{"formula": "gaseous SiCpF3", "case": "name: (cyclopentadienyl)trifluorosilane", "xc": "ωB97M-V without VV10//ωB97X-D3(BJ)", "permanent dipole moment (PDM) [D]": 2.18}
{"formula": "amorphous ternary oxide containing indium and zinc in a mole ratio of 1 to 1", "case": "Zn atom (neighbours O at 1.97, 1.97, 2.03 and 2.09 Å; H at 1.82 Å; nearest metal In at 2.90 Å; 1.82 Å from the defect) at interstitial H (charge 0; as H on metal; nearest metals Zn at 1.8 Å, Zn at 1.8 Å, Zn at 2.9 Å, Zn at 3.1 Å and In at 3.6 Å)", "xc": "LAK on r²SCAN geometries", "remark": "a learned potential made the glass; this form is never the stable one in HSE06", "spin-up minus spin-down s-electron count in the atomic PAW sphere [electrons]": -0.011, "p-orbital spin population in the atom's PAW sphere [electrons]": -0.006, "d-projected spin population within the atomic PAW sphere [electrons]": 0.064}